crystal, system, method, remark, electric quadrupole coupling constant C_Q of the O-17 nucleus [MHz]
low-density amorphous InGaZnO4 (4.75 g/cm³), "O atom (bonded to 3 In at 2.12 to 2.38 Å), undefected host, quenched structure no. 3", r2SCAN with semicore states, such values missed their lab check; a learned potential made the glass, 5.67